Simulation summary

BiSb$_{3}$Se$_{2}$Te$_{3}$S, ultrathin sheet by HSE06@PBE (remark: doubtful) → valence band maximum below the vacuum level 5.06 eV
SnGeO4 [I41md], (110) surface, 4.6 Å film by PBE → valence band maximum below the vacuum level 8.21 eV
ordered Mg$_{0.5}$Cd$_{0.5}$GeP$_{2}$ [I$\bar{4}$, no. 82] by PBE (remark: doubtful: it includes the strain energy of another functional's geometry) → energy of mixing ΔE$_{mix}$ (reference states: CdGeP$_{2}$ and MgGeP$_{2}$, both in space group I$\bar{4}$2d) -2.112 meV/atom
GeSiN2O [Cc], (010) surface, 8.4 Å film by LDA → γ$_{surf}$ 2.08 J/m2